Simulation summary

Formula	Symmetry	Case	Functional	Remark	Result
Hf4InSnN2	No. 187	-	r2SCAN meta-GGA	-	volume per atom 16.7 Å3/atom
Tl2AsF5	No. 107	-	DD-PBE0	-	calculated electronic band gap 6.30 eV
Sr2ZnCdO2Te2	No. 8	-	GGA-PBEsol	-	static relative permittivity 12.6
Pd3Si2	R-3m	-2.4% biaxial strain in the (0001) plane	r2SCAN meta-GGA	doubtful	strain-induced change in total energy 13.15 meV per atom